Simulation summary

8H-SiC, In substitutional on Si (site 3 of 4), In doping level: 3.12%; hybrid DFT (HSE06); calculated largest energy gap near the Fermi level: 1.809 eV; calculated HOMO-LUMO gap: 0.000 eV; vs observed: undoped SiC (8H, P63mc): band gap = 2.86 eV (indirect, exciton gap)